Computed values

We ran r²SCAN on orthorhombic Rh5Cr3 (Amm2) and found that its crystal density is 10.28 g cm⁻³, its decomposition energy (negative if stable) is 0 meV atom⁻¹, its atomisation energy per atom is 4.86 eV/atom and its N(EF) is 0.80 per eV per atom.
We ran r²SCAN on GdYAl (Pnma) and found that its crystal density is 5.61 g cm⁻³, its decomposition energy (negative if stable) is 11 meV atom⁻¹, its atomisation energy per atom is 4.24 eV/atom and its N(EF) is 0.49 per eV per atom.
When Ba2Mg3Si4 (Cmcm) is calculated with r²SCAN, the crystal density is 3.51 g cm⁻³, the decomposition energy (negative if stable) is 117 meV atom⁻¹, the atomisation energy per atom is 3.40 eV/atom and the N(EF) is 0.17 per eV per atom.
We ran r²SCAN on monoclinic Ba2GeSe (C2/m) and found that its crystal density is 4.79 g cm⁻³, its decomposition energy (negative if stable) is 181 meV atom⁻¹, its atomisation energy per atom is 3.99 eV/atom and its N(EF) is 0.49 per eV per atom.
We ran r2SCAN+rVV10 on monoclinic Mg2Ge2As3P (C2) and found that its crystal density is 3.93 g cm⁻³, its decomposition energy (negative if stable) is 17 meV atom⁻¹ and its atomisation energy per atom is 3.42 eV/atom.
When Ba2Ti3Nb4O18 (P21/c) is calculated with r²SCAN, the crystal density is 5.20 g cm⁻³, the decomposition energy (negative if stable) is -3 meV atom⁻¹ and the atomisation energy per atom is 6.71 eV/atom.
When rhombohedral InNaTe2 (R-3m) is calculated with r2SCAN+rVV10, the crystal density is 5.49 g cm⁻³, the decomposition energy (negative if stable) is 32 meV atom⁻¹ and the atomisation energy per atom is 2.88 eV/atom.
We ran r²SCAN on Zn2SiO4 (Pbca) and found that its crystal density is 4.59 g cm⁻³, its decomposition energy (negative if stable) is 45 meV atom⁻¹ and its atomisation energy per atom is 4.93 eV/atom. When Zn2SiO4 (willemite, R-3) is measured, the density is 4.04 g/cm³ (specific gravity of natural mineral).
When Nd3ZnN (Pnma) is calculated with r²SCAN, the crystal density is 7.05 g cm⁻³, the decomposition energy (negative if stable) is -34 meV atom⁻¹ and the N(EF) is 0.25 per eV per atom.
When orthorhombic CoScGe (Pnma) is calculated with r²SCAN, the crystal density is 6.34 g cm⁻³, the decomposition energy (negative if stable) is -42 meV atom⁻¹ and the N(EF) is 0.29 per eV per atom.
We ran r²SCAN on orthorhombic W23FeN48 (C222) and found that its crystal density is 5.58 g cm⁻³, its decomposition energy (negative if stable) is 223 meV atom⁻¹ and its atomisation energy per atom is 6.03 eV/atom.
We ran GGA-PBEsol on FeB-type hafnium monosilicide and found that its crystal density is 10.28 g cm⁻³, its decomposition energy (negative if stable) is -78 meV atom⁻¹ and its N(EF) is 0.20 per eV per atom. Experiment gives HfSi (Pnma) a density of 10.27 g/cm³ (FeB type).
When cubic perovskite TaSrO3 (Pm-3m) is calculated with r²SCAN, the crystal density is 8.02 g cm⁻³, the decomposition energy (negative if stable) is 73 meV atom⁻¹, the atomisation energy per atom is 6.75 eV/atom and the N(EF) is 0.22 per eV per atom.
When orthorhombic PtCuSbS2 (Cmc21) is calculated with r2SCAN+rVV10, the crystal density is 7.81 g cm⁻³, the decomposition energy (negative if stable) is -31 meV atom⁻¹, the atomisation energy per atom is 4.30 eV/atom and the N(EF) is 0.06 per eV per atom.
We ran r2SCAN+rVV10 on tetragonal AlHf2 (I4/mcm) and found that its crystal density is 10.59 g cm⁻³, its decomposition energy (negative if stable) is 41 meV atom⁻¹, its atomisation energy per atom is 6.01 eV/atom and its N(EF) is 0.87 per eV per atom. When it is measured, the density is 10.283 g/cm³ (X-ray).
We ran r²SCAN on orthorhombic ZnCo2Y2 (Immm) and found that its crystal density is 6.44 g cm⁻³, its decomposition energy (negative if stable) is 55 meV atom⁻¹, its atomisation energy per atom is 4.01 eV/atom and its N(EF) is 0.56 per eV per atom.
When BaCaGa4O8 (Imm2) is calculated with r²SCAN, the crystal density is 4.96 g cm⁻³, the decomposition energy (negative if stable) is -8 meV atom⁻¹ and the atomisation energy per atom is 5.16 eV/atom.
When NiIrGe2 (P21/m) is calculated with r²SCAN, the crystal density is 11.23 g cm⁻³, the decomposition energy (negative if stable) is 15 meV atom⁻¹, the atomisation energy per atom is 5.21 eV/atom and the N(EF) is 0.21 per eV per atom.
We ran r2SCAN+rVV10 on Hf3AlO (Cmcm) and found that its crystal density is 11.76 g cm⁻³, its decomposition energy (negative if stable) is 45 meV atom⁻¹, its atomisation energy per atom is 6.67 eV/atom and its N(EF) is 0.47 per eV per atom.
We ran r²SCAN on hcp ruthenium (P63/mmc) and found that its crystal density is 12.44 g cm⁻³, its decomposition energy (negative if stable) is 1 meV atom⁻¹, its atomisation energy per atom is 6.30 eV/atom and its N(EF) is 0.77 per eV per atom. In the lab, Ru (P63/mmc) shows a density of 12.41 g/cm³ (hcp, 298 K, uncertain) and a cohesive energy of 642.7 kJ/mol, or 6.661 eV per atom (hcp, sublimation enthalpy at 298 K).
When cubic Zn3Zr3N (Fd-3m) is calculated with r²SCAN, the crystal density is 7.29 g cm⁻³, the decomposition energy (negative if stable) is -23 meV atom⁻¹, the atomisation energy per atom is 4.60 eV/atom and the N(EF) is 0.54 per eV per atom.
We ran r²SCAN on AlS (Pnnm) and found that its crystal density is 2.11 g cm⁻³, its decomposition energy (negative if stable) is 63 meV atom⁻¹ and its atomisation energy per atom is 4.25 eV/atom.
We ran r²SCAN on orthorhombic GaSc2S (Cmcm) and found that its crystal density is 4.25 g cm⁻³, its decomposition energy (negative if stable) is -21 meV atom⁻¹, its atomisation energy per atom is 4.89 eV/atom and its N(EF) is 0.43 per eV per atom.
We ran r²SCAN on tetragonal SnMgAg2S4 (P-42m) and found that its crystal density is 4.24 g cm⁻³, its decomposition energy (negative if stable) is 22 meV atom⁻¹ and its atomisation energy per atom is 3.47 eV/atom.